First-principles data

Calculations on Zn_Ga-W_In in Ga1 In1 O4 Zn1 [P2/m] (no cation disorder, lowest-energy defect geometry at each charge) with HSE06 hybrid DFT (remark: the supercell may bias an open shell's anisotropy; not checked against measurements) yield a formation energy change ΔE_form of the defect in charge state 0 for a -1.5% hydrostatic change in cell volume of 9 meV, a ΔE_form (-2% biaxial strain, (001) plane, q = 0) of -6 meV, a formation energy change ΔE_form of the defect in charge state 0 (uniaxial stress ∥ [100], -1% strain) of 6 meV and a formation energy change ΔE_form of the defect in charge state 0 (uniaxial stress ∥ [100], +1% strain) of -3 meV. Calculations on an Al_i center in monoclinic HfO2 [P21/c] (in the lowest-lying minimum on its diffusion path) with HSE06 hybrid DFT (remark: not checked against measurements) yield a relaxation volume at charge +3, Fermi level at the top of the valence band of 7.5 Å³ and a trace of the relaxation volume tensor for q = +3, EF at the CBM of 7.7 Å³. With PBE0-D3(BJ)//ωB97X-D3(BJ), we obtain for the gas-phase dissociative electron attachment e⁻ + InCpCl2 → InCl2⁻ + Cp (remark: not checked against measurements) a 0 K thermochemical threshold energy of -1.08 eV. Calculations on the gas-phase dissociation PCl2(NEt2) → PCl(NEt2) + Cl with PBE0-D3(BJ)//ωB97X-D3(BJ) (remark: not checked against measurements) yield a BDE(0 K) of 3.48 eV. With HSE06 hybrid DFT, we obtain for a Sn_Mg center in Mg1 O1 (zero net charge) a Sn–O interatomic distance (6 closest O neighbours) of 2.27 Å and a spring constant along the Sn–O axis for each of the 6 nearest O atoms of 3.3 eV/Å². With ωB97M-V//ωB97X-D3(BJ), we obtain for gaseous TeCl(NEtMe) (name: chloro(ethylmethylamido)tellurium) a contribution of tellurium 5p atomic orbitals to the molecular orbital that loses an electron on vertical ionization of 84 %, a contribution of chlorine 3p atomic orbitals to the molecular orbital that loses an electron on vertical ionization of 13 % and a r_rms of the orbital vacated on vertical ionisation of 1.8 Å. Calculations on the aqueous conversion of [TiOCl2(OH)(H2O)2]⁻ (distorted octahedral, singlet) to [TiOCl2(OH)(H2O)]⁻ (square pyramidal, singlet) (mass-balanced with liquid-phase water) with LC-ωPBE-D3(BJ)/SMD//B3LYP-D4 with no outer waters (remark: not checked against measurements) yield a standard Gibbs free energy change at 25 °C of -6.1 kJ mol⁻¹. Calculations on an O atom (bonded to 2 In and 1 Ga; 2.77 Å from the defect) at an O vacancy holding one H (charge +1; as H on metal; the missing O was bonded to 3 In and 1 Ga; nearest metals In at 2.2 Å, In at 2.3 Å, Zn at 2.8 Å, In at 2.8 Å and Ga at 3.3 Å) in amorphous In-Ga-Zn oxide (In:Ga:Zn = 4:1:1) with r2SCAN meta-GGA (remark: such values missed their lab check; a learned potential made the glass) yield a ¹⁷O quadrupolar coupling constant C_Q of 5.00 MHz and an EFG asymmetry parameter η of 0.23. Calculations on one CO2 molecule in SiO2 glass (guest at the saddle point in one glass model's migration bottleneck, inside a ring with 8 Si and 8 O members, centred 2.31 Å from the nearest atom before gas insertion, tightest contact C to O 2.62 Å) with r²SCAN+rVV10 (remark: a learned potential made the glass) yield a net molecular charge (Bader) of -0.03 e, a largest bond distance within the molecule of 1.168 Å, a max. atomic displ. (host atoms) of 0.54 Å and an E_strain (glass) of 0.40 eV. Calculations on the reaction B2H6 → B2H5* + H* (opening one of the surface's Si-Si bonds) on Si(100)-(2×1), with one H on each dimer atom (1.18 nm² cell) with ωB97M-V//r²SCAN+rVV10 (remark: r2SCAN+rVV10 missed its lab check on barriers; a lower path may exist) yield an energy barrier with respect to the adsorbed state of 3.41 eV and an ETS relative to the separated reactants of 3.15 eV. Calculations on the EI fragmentation Si3H8 + e⁻ → [SiH3]⁺ + Si2H5 + 2e⁻ (gas phase) with r²SCAN-D4//ωB97X-D3(BJ) (remark: not checked against measurements) yield a 0 K thermochemical threshold energy of 11.30 eV. With CCSD(T)//ωB97X-D3(BJ), we obtain for the gas-phase dissociation RuH(CO)3 → RuH(CO)2 + CO (remark: not checked against measurements) a BDE(0 K) of 1.56 eV. Calculations on the second transition state in the aqueous cleavage of the Si-N bond of Si(OH)2-NH in the ring Si(OH)2NH(SiH2NH)2 (a cluster model of silicon nitride) by HF with H3O⁺ (3 further explicit waters, etchant at 1 mol/L, its parts already together, associative path; at this point: H transfer) with ωB97M-V/SMD//B3LYP-D4 yield a Wiberg bond order (WBO) of the silicon–nitrogen bond to the leaving group of 0.42, an IAO charge on the central Si atom of 1.87 e and a leaving-nitrogen IAO charge of -0.95 e. With PBEsol + Boltzmann transport with a constant relaxation time, we obtain for oP10-CrB4 (DFT-r2SCAN optimised structure, c0 < a0 < b0) (remark: the same calculation in r2SCAN missed its lab check on Hall coefficients for a constant mean free path; so anisotropic that a polycrystal's value can lie far from the mean) a 295 K ordinary Hall coeff. (low field, B along a, − for electrons, + for holes) of -0.839 ×10⁻¹⁰ m³/C, an ordinary Hall coefficient for B ∥ b and ωcτ ≪ 1 at 295 K (RH < 0 for electrons) of -17.5 ×10⁻¹⁰ m³/C, a weak-field ordinary Hall constant at 295 K for a c-axis field (positive if hole-like) of 9.04 ×10⁻¹⁰ m³/C and an orientationally averaged weak-field ordinary Hall coefficient at 295 K of -3.11 ×10⁻¹⁰ m³/C. With HSE06 hybrid DFT, we obtain for a V_Ga center in β-Ga2O3 (charge 0, spin 1/2, on the Ga site with 4 O at a mean 1.84 Å, about C1 symmetry, nucleus: O with 3 Ga at 1.84 to 1.92 Å, 2.56 Å from the atom with the most spin) (remark: this charge is never the stable one) a PAW-sphere p spin population of the atom of 0.011 electrons. Calculations on the Σ35 (513)[11-2] symmetric tilt grain boundary in bcc Mo with PBEsol + Landauer transport (remark: the same calculation in r2SCAN missed its lab check) yield a specific resistance of 0.841 fΩ m², a mean electron reflectance of 51.1 % and a ballistic Landauer conductance per unit area of 0.6068 ×10¹⁵ S/m².